First-principles data

crystal & system & theory & remark & result \\
\hline
In-Ga-Zn oxide (amorphous, 2:3:1 metal atomic ratio) & Ga atom (bonded to 4 O at 1.83 to 1.86 Å) (the 2nd highest in coupling of 3 such), no defects, quench #7 & r²SCAN with semicore states & such values missed their lab check; a learned potential made the glass & ⁷¹Ga C_Q 13.2 MHz \\
amorphous oxide of Ga and Zn in the atomic ratio 2:1 & Ga atom (bonded to 4 O at 1.84 to 1.87 Å), no defects, quench #8 & r²SCAN with semicore states & such values missed their lab check; a learned potential made the glass & ⁷¹Ga C_Q 15.5 MHz \\
a-Ga2O3 & Ga atom (bonded to 4 O; 3.76 Å from the defect) at an O vacancy holding two H (charge +2; as one H on metal and a hydroxyl; the missing O was bonded to 3 Ga; nearest metals Ga at 1.7 Å, Ga at 2.1 Å, Ga at 2.9 Å, Ga at 3.3 Å and Ga at 3.4 Å) & r2SCAN meta-GGA & such values missed their lab check; a learned potential made the glass & ⁷¹Ga C_Q -26.3 MHz; quadrupolar asymmetry parameter ηQ 0.78 \\
In-Ga-Zn oxide (amorphous, 3:2:1 metal atomic ratio) & Ga atom (bonded to 4 O; 3.10 Å from the defect) at an O vacancy holding one H (charge -1; as H on metal; the missing O was bonded to 2 In and 1 Ga; nearest metals Ga at 1.7 Å, In at 1.8 Å, In at 2.2 Å, Ga at 3.1 Å and Ga at 3.4 Å) & HSE06 on r²SCAN geometries & such values missed their lab check; a learned potential made the glass; it may ionize in a larger cell; metals trap two of the electrons, and in HSE06 such forms are almost never as stable as charge +1 & ⁷¹Ga C_Q -19.7 MHz \\
amorphous oxide of In and Ga in the atomic ratio 2:1 & Ga atom (neighbours O at 1.95, 1.98, 1.99, 1.99 and 2.01 Å; H at 1.75 Å; nearest metal In at 2.97 Å; 1.75 Å from the defect) at an O vacancy holding one H (charge -1; as H on metal; the missing O was bonded to 2 In and 1 Ga; nearest metals Ga at 1.5 Å, In at 2.0 Å, In at 2.6 Å, In at 3.2 Å and Ga at 3.2 Å) & HSE06 on r²SCAN geometries & such values missed their lab check; a learned potential made the glass; it may ionize in a larger cell; metals trap two of the electrons, and in HSE06 such forms are almost never as stable as charge +1 & ⁷¹Ga C_Q 8.0 MHz; quadrupolar asymmetry parameter ηQ 0.56 \\
amorphous In-Ga-Zn oxide (In:Ga:Zn = 1:2:1) & Ga atom (bonded to 4 O; 2.96 Å from the defect) at interstitial H (charge -1; as a hydroxyl; nearest metals Ga at 2.4 Å, Ga at 2.4 Å, In at 2.8 Å, Ga at 2.9 Å and Ga at 3.0 Å) & HSE06 on r²SCAN geometries & such values missed their lab check; a learned potential made the glass; it may ionize in a larger cell; metals trap two of the electrons, and in HSE06 such forms are almost never as stable as charge +1; includes a lasting rearrangement of the glass; the sign means little, as η is near 1 & ⁷¹Ga C_Q 14.5 MHz \\
amorphous oxide of Ga and Zn in the atomic ratio 1:5 & Ga atom (bonded to 4 O; 3.95 Å from the defect) at an O vacancy holding one H (charge +1; as H on metal; the missing O was bonded to 1 Ga and 3 Zn; nearest metals Zn at 1.7 Å, Zn at 2.1 Å, Zn at 2.2 Å, Ga at 3.0 Å and Zn at 3.4 Å) & HSE06 on r²SCAN geometries & such values missed their lab check; a learned potential made the glass & ⁷¹Ga C_Q -18.7 MHz \\
amorphous oxide of Ga and Zn in the atomic ratio 1:1 & Ga atom (bonded to 4 O; 3.84 Å from the defect) at an O vacancy holding two H (charge 0; as two H on metals; the missing O was bonded to 2 Ga and 1 Zn; nearest metals Ga at 1.8 Å, Ga at 2.1 Å, Zn at 2.1 Å, Ga at 3.5 Å and Zn at 3.7 Å) & LAK on r²SCAN geometries & such values missed their lab check; a learned potential made the glass & ⁷¹Ga C_Q -24.1 MHz \\
amorphous In-Ga-Zn oxide (In:Ga:Zn = 1:1:2) & Ga atom (neighbours O at 1.82, 1.85 and 1.86 Å; H at 1.65 Å; nearest metal Ga at 3.01 Å; 1.65 Å from the defect) at an O vacancy holding one H (charge +1; as H on metal; the missing O was bonded to 1 Ga and 2 Zn; nearest metals Ga at 1.9 Å, Zn at 1.9 Å, Zn at 2.5 Å, Ga at 3.3 Å and Zn at 3.4 Å) & LAK on r²SCAN geometries & such values missed their lab check; a learned potential made the glass & ⁷¹Ga C_Q -9.0 MHz; quadrupolar asymmetry parameter ηQ 0.23 \\
In-Ga-Zn oxide (amorphous, 1:4:1 metal atomic ratio) & Ga atom (bonded to 5 O at 1.87 to 2.05 Å), no defects, quench #5 & r²SCAN with semicore states & such values missed their lab check; a learned potential made the glass; the sign means little, as η is near 1 & ⁷¹Ga C_Q -5.9 MHz \\
amorphous oxide of In and Ga in the atomic ratio 1:5 & Ga atom (bonded to 4 O at 1.83 to 1.89 Å), no defects, quench #8 & r²SCAN with semicore states & such values missed their lab check; a learned potential made the glass & ⁷¹Ga C_Q 31.8 MHz \\
amorphous oxide of Ga and Zn in the atomic ratio 5:1 & Ga atom (bonded to 4 O; 2.87 Å from the defect) at an O vacancy holding one H (charge -1; as H on metal; the missing O was bonded to 3 Ga; nearest metals Ga at 1.6 Å, Ga at 1.7 Å, Ga at 2.2 Å, Ga at 3.2 Å and Ga at 3.3 Å) & r2SCAN meta-GGA & such values missed their lab check; a learned potential made the glass; metals trap two of the electrons & ⁷¹Ga C_Q 22.2 MHz; quadrupolar asymmetry parameter ηQ 0.40 \\